{"formula": "SmLaRh2Pt2", "sg": "Imm2", "xc": "GGA-PBEsol", "longest distance from Sm to its first shell of neighbours [Å]": 3.322}